Calculated properties

Task: estimate the PBEsol on r2SCAN+rVV10 geometries result for a slab model of the antipolar orthorhombic Pbca ZrO$_2$ (011) surface (free-standing, 7 cation layers) (indexed on a 10.1 × 5.3 × 5.1 Å cell, bare) (remark: not checked against measurements).
Answer: surface energy γ (mean of both faces) 1.61 J/m^2, energy measured from that of the bulk P21/c monoclinic structure 571.3 meV per cation, E(parent bulk) − E(monoclinic P21/c bulk) 41.0 meV per cation and absolute vacuum-level difference between the two surfaces 0.00 eV

Task: estimate the one-shot HSE06 on r2SCAN+rVV10 orbitals and geometries result for an m-Hf$_{0.5}$Zr$_{0.5}$O$_2$ (-101) slab in vacuum (P21/c, 8 cation layers) (Hf and Zr in alternate planes, with 3 NH3 taken up on each face per 35 Å² cell) (remark: not checked against measurements).
Answer: surface energy γ (mean of both faces, relative to the crystal and free NH3 at 0 K) 0.30 J/m^2, formation energy relative to monoclinic P21/c bulk and gas-phase NH$_3$ at 0 K 81.1 meV per cation and E$_{ads}$ per NH$_3$ on the clean slab (negative if exothermic) -0.815 eV